Calculated properties

Task: estimate the rev-vdW-DF2 result for NH2NH on Rh(111) in the presence of preadsorbed Cp (1.3 × 10¹⁴ cm⁻²) (periodic surface cell of 1.57 square nanometres).
Answer: shortest bond from adsorbate N to surface Rh 2.07 Å, N-H bond length within the adsorbate 1.03 Å and N-N bond length within the adsorbate 1.45 Å

Q: What does PBE0-D3(BJ)/SMD//B3LYP-D4 give for the aqueous cleavage of the In-O bond of In(OH)2(H2O)-OZn(OH)(H2O)2 (a cluster model of an oxide of In, Ga, Zn or Sn, such as IGZO or ITO) by HF2⁻ (3 further explicit waters, etchant at 1 mol/L, a path on which the metal first binds the new group) (remark: this method missed its lab check; includes the metal's uptake of water; the metal may hold too few waters; forms with a further bridge, which can be much lower, were left out)?
A: The Gibbs energy of the reactant complex relative to the separated reactants (25 °C) is -12.4 kJ/mol and the Gibbs energy of the third transition state relative to the separated reactants (2 H transfers, 25 °C) is -16.9 kJ/mol.

Task: estimate the PBEsol on HSE06 geometries result for the germanium-gallium pair (Ge_{Al}–Ga_{Al}) in 2H-AlN (charge 0, spin 1/2, about Cs symmetry, nucleus: Al with 4 N at 1.86 to 1.90 Å, 3.16 Å from the atom with the most spin, mean of 2 alike) (remark: this charge is never the stable one; rough, as it's sensitive to the k-mesh; the isotropic part lacks core polarization).
Answer: isotropic ²⁷Al hyperfine coupling a 17.1 MHz and axial ²⁷Al hyperfine coupling b (A∥ = a + 2b) 1.17 MHz

Task: estimate the HSE06 hybrid DFT result for C on Al's site next to Ge on Al's site in α-Al2O3 (R-3c) (charge +1, spin 1/2, about C3 symmetry, nucleus: Al with 6 O at 1.79 to 2.16 Å, 3.14 Å from the atom with the most spin, mean of 3 alike) (remark: the isotropic part lacks core polarization).
Answer: principal ²⁷Al hyperfine value (smallest in size) 13.7 MHz, principal ²⁷Al hyperfine value (middle in size) 13.9 MHz and principal ²⁷Al hyperfine value (largest in size) 18.1 MHz

Task: estimate the HSE06 hybrid DFT result for O interstitial near the interfaces of ZrO2 on SiO2 on Si(001) (0.2 Å into the amorphous SiO2 from interface 3, the second interface of SiO2 with ZrO2, bonded to 1 O + 2 Zr at charge 0, bonded to 2 Zr at charge -2) (remark: one site in one model; the defect moves or rebonds away from this site; not converged with the cell's size; its depth differs with its charge; this method missed its lab check).
Answer: effective correlation energy U (charge -1) -1.10 eV

Q: What does r2SCAN meta-GGA give for an O atom (bonded to 1 In, 1 Ga and 1 Zn; 3.92 Å from the defect) at an O vacancy (charge 0; the missing O was bonded to 2 In, 1 Ga and 1 Zn; nearest metals Zn at 1.7 Å, Ga at 2.0 Å, In at 2.4 Å, In at 2.6 Å and Ga at 3.2 Å) in amorphous In-Ga-Zn-O (In:Ga:Zn = 4:1:1) (remark: such values missed their lab check; a learned potential made the glass)?
A: The quadrupole coupling C_Q of ¹⁷O is 4.85 MHz and the field-gradient asymmetry η is 0.65.

Q: What does optB88-vdW//rev-vdW-DF2 give for the reaction Pt(CH2CHCH2)2* → Pt(CH2CHCH2)* + CH2CHCH2* on Si-terminated PtSi(011) (axes b < a < c) precovered with 3.8 N(CH3)2 per nm² (periodic surface cell of 1.58 square nanometres) (remark: the same calculation in rev-vdW-DF2 missed its lab check on clean surfaces' barriers; it binds differently on the clean surface)?
A: The energy of the transition state less that on the clean surface, both relative to the gas is 1.70 eV.

Q: What does r²SCAN+rVV10 give for the ligand transfer Cl* + Hacac → acac* + HCl, which hands acac to a top La atom (originally bonded to 8 Cl) on LaCl3(10-10) (in-plane supercell area: 1.96 nm2) (remark: this method missed its lab check on barriers; a lower path may exist)?
A: The activation barrier (from the adsorbed state) is 0.87 eV, the transition-state energy (relative to the separated reactants) is -0.45 eV, the reverse barrier (from the adsorbed products) is 0.05 eV and the overall barrier (largest rise from any state to a later one, desorption included) is 1.09 eV.

Task: estimate the RPBE//r²SCAN+rVV10 result for the reaction 1/2 H2(g) → H(surface) on H-terminated 4H-SiC(000-1) (one H per top C atom) after adsorption of 12.2 H per nm² (in-plane supercell area: 0.98 nm2) (remark: r2SCAN+rVV10 missed its lab check on metals; a rebuilt layer, which a real surface needn't reach; on the hexagonally stacked one of this polytype's two terraces).
Answer: mean reaction energy (from zero up to this coverage) 0.17 eV and mean reaction energy (from 8.1 per nm² up to this coverage) 0.07 eV

Task: estimate the HSE06 ΔSCF on r²SCAN+rVV10 geometries result for a C atom (bonded to H, N and 2 C; one of 2 alike) of intact adsorbed SiH3(NiPr2) on clean (-111) face of HfO2 in the monoclinic phase (surface coverage 0.76 nm⁻²) (remark: not checked against measurements; at best metastable, as a reacted form is lower).
Answer: core-level C 1s binding-energy shift (relative to C bonded to H, N and 2 C in gaseous SiH3(NiPr2)) -0.72 eV

Task: estimate the HSE06 hybrid DFT result for a selenium substitutional on oxygen in YAG (Y3Al5O12) (Ia-3d).
Answer: distance from the Se atom to its nearest neighbour, Al (charge 0) 2.19 Å and displacement of the Se atom from the lattice site (charge 0) 0.32 Å

Task: estimate the r²SCAN+rVV10 result for the reaction Hf* + F* + SiH4(g) → HfH* + SiH3F(g) at a top Hf atom (originally bonded to 6 F) on HfF4(-111) (in-plane supercell area: 1.78 nm2) (remark: not checked against measurements).
Answer: reaction energy of the ligand's uptake 0.96 eV